hydroxylated α-Al<sub>2</sub>O<sub>3</sub>(0001) surface with 15.3 bridging OH groups per nm², band of the bend of OH bonded to two Al (mixed with the wag of CH2 bonded to C and Ru; the 2nd highest in wavenumber of 3 such; one mode per cell) at the reacting site after the step Ru(dmbd)(CO)3 → Ru(dmbd)(CO)2* + CO (dmbd = 2,3-dimethylbutadiene), in-plane cell area of 1.4 nm² / r2SCAN+rVV10 (remark: the product may have lower forms) / share of the assigned vibration in the band 53 %
(101)-oriented alpha-cristobalite SiO<sub>2</sub> with 4.9 Q3 Si-OH surface sites per nm², band of the symmetric Al-C stretch of CH3 bonded to Al (one mode per cell) at the reacting site after the step O-SiMe3* + AlMe3 → O-AlMe2* + SiMe4 (earlier: SiMe3(NMe2) binds at O-H and loses NMe2 as HNMe2), in-plane cell area of 1.6 nm² / r2SCAN+rVV10 (remark: the product may have lower forms; less sure, as it couples to atoms that were held) / share of the assigned vibration in the band 74 %
bare Ir(111), band of the bend of CH bonded to two C and Ir (mixed with the C-C stretch of CH bonded to two C and Ir; skeletal bend at CH bonded to two C and Ir; the 5th highest in wavenumber of 6 such; one mode per cell) at the reacting site after the step Pt(MeCp)Me3 → Pt(MeCp)Me2* + Me*, 1.0 nm² cell / r2SCAN+rVV10 (remark: other bonds also changed, which the equation doesn't show; the product may have lower forms) / share of the assigned vibration in the band 42 %
hydroxyl-terminated monoclinic HfO<sub>2</sub>(-111) with 2.3 terminal and 2.3 bridged OH per nm², band of the torsion of OH bonded to Hf (mixed with the motion of the slab's own bonds; one mode per cell) at the reacting site before the step O-H* + Si2Cl6 → O-Si(SiCl3)Cl2* + HCl (SiCl3 = trichlorosilyl), in-plane cell area of 1.3 nm² / r2SCAN+rVV10 (remark: less sure, as it couples to atoms that were held) / share of the assigned vibration in the band 63 %
amorphous InGaZnO<sub>4</sub> surface model (OH coverage = 6.9 nm⁻²), band of the bend of OH bonded to Ga and In (the lower in wavenumber of 2 such; one mode per cell) at the reacting site after the step O-H* + HfCl4 → O-HfCl3* + HCl, in-plane cell area of 1.2 nm² / r2SCAN+rVV10 (remark: one small patch, and a learned potential made the glass; the product may have lower forms) / share of the assigned vibration in the band 72 %
bare Mo(110), band of the rock of CH3 bonded to Al and Mo (the lower in wavenumber of 2 such; one mode per cell) at the reacting site after the step AlHMe2 → AlMe2* + H*, 1.1 nm² cell / r2SCAN+rVV10 (remark: the product may have lower forms) / share of the assigned vibration in the band 75 %
uncovered (0001) face of ruthenium, band of the rock of CH3 bonded to C (mixed with the wag of CH2 bonded to C and Zn; the 2nd highest in wavenumber of 4 such; one mode per cell) at the reacting site before the step ZnEt* → Zn* + Et* (earlier: ZnEt2 dissociates at its bond to Et), in-plane cell area of 1.0 nm² / r2SCAN+rVV10 / share of the assigned vibration in the band 48 %
silicon (001) (clean, 2x1 reconstruction), band of the Si-As stretch of AsH2 bonded to Si (mixed with the motion of the slab's own bonds; one mode per cell) at the reacting site after the step AsH3(g) → AsH2* + H* (at the two atoms of one dimer (bare Si and bare Sn)), in-plane cell area of 2.4 nm² / r2SCAN+rVV10 (remark: the product may have lower forms; less sure, as it couples to atoms that were held) / share of the assigned vibration in the band 58 %
hydroxylated bixbyite In2O3(111), with 3.4 bridging OH per nm², band of the symmetric Hf-Cl stretch of Cl bonded to Hf (mixed with the antisymmetric In-O stretch of OH bonded to three In; one mode per cell) at the reacting site after the step O-H* + HfCl4 → O-HfCl3* + HCl, 1.8 nm² cell / r2SCAN+rVV10 (remark: the product may have lower forms; less sure, as it couples to atoms that were held) / share of the assigned vibration in the band 68 %
hydroxylated h-La<sub>2</sub>O<sub>3</sub>(0001) (10.0 OH nm⁻²), band of the Hf-O stretch of OH bonded to Hf and La (one mode per cell) at the reacting site after the step O-HfCl3* + H2O → O-HfCl2(OH)* + HCl (earlier: HfCl4 binds at O-H and loses Cl as HCl), in-plane cell area of 1.2 nm² / r2SCAN+rVV10 (remark: one of several forms of this termination; the product may have lower forms; less sure, as it couples to atoms that were held) / share of the assigned vibration in the band 76 %
(0001)-oriented β-Si<sub>3</sub>N<sub>4</sub> with 6.0 NH<sub>2</sub> and 6.0 NH surface species per nm², band of the Hf-N stretch of NH2 bonded to Hf (mixed with the rock of NH2 bonded to Hf and Si; one mode per cell) at the reacting site after the step N-HfCl3* + NH3 → N-HfCl2(NH2)* + HCl (earlier: HfCl4 binds at N-H and loses Cl as HCl), in-plane cell area of 1.5 nm² / r2SCAN+rVV10 (remark: the product may have lower forms; less sure, as it couples to atoms that were held) / share of the assigned vibration in the band 44 %